DFT results

isolated neutral Tc–Hf atom pair, most stable electronic state found, E = 0 for the dissociated atoms
functional: scalar-relativistic CCSD(T)
remark: not checked against measurements
V(r = 0.9 Å): 350.5 eV
V(r = 1 Å): 206.8 eV